- B1 Ce1 S3 (space group Pna2<sub>1</sub>), at 600 K: r²SCAN median mean free path of heat-carrying phonons 12 nm, κ-weighted median phonon speed 2.5 km s⁻¹, median heat-carrier lifetime 4.0 ps
- AlSiO<sub>3</sub>(OH) phase Egg, at 300 K: r²SCAN median mean free path of heat-carrying phonons 34 nm, κ-weighted median phonon speed 5.7 km s⁻¹, median heat-carrier lifetime 5.4 ps
- Ca3N2 (space group C2/m), at 300 K: r²SCAN median mean free path of heat-carrying phonons 6.0 nm, κ-weighted median phonon speed 3.2 km s⁻¹, median heat-carrier lifetime 1.9 ps
- ordered FeSe<sub>1.5</sub>S<sub>0.5</sub> (space group Pm), at 600 K: r²SCAN median mean free path of heat-carrying phonons 23 nm, κ-weighted median phonon speed 3.3 km s⁻¹, median heat-carrier lifetime 6.9 ps
- Ba2 Ca1 Cu1 F14 Mn2 (space group C2/c), at 300 K: r²SCAN+U median mean free path of heat-carrying phonons 15 nm, κ-weighted median phonon speed 2.2 km s⁻¹, median heat-carrier lifetime 6.2 ps
- Nb1 O6 V2 (space group P1), at 600 K: r²SCAN+U median mean free path of heat-carrying phonons 16 nm, κ-weighted median phonon speed 3.7 km s⁻¹, median heat-carrier lifetime 3.9 ps
- Ag2 Hg1 S1 Sn1 Te3 (space group Cm), at 300 K: r²SCAN+rVV10 median mean free path of heat-carrying phonons 20 nm, κ-weighted median phonon speed 1.3 km s⁻¹, median heat-carrier lifetime 15 ps
- ordered TiGe<sub>0.25</sub>Si<sub>1.75</sub> (space group I2<sub>1</sub>2<sub>1</sub>2<sub>1</sub>), at 600 K: r²SCAN median mean free path of heat-carrying phonons 45 nm, κ-weighted median phonon speed 4.4 km s⁻¹, median heat-carrier lifetime 7.4 ps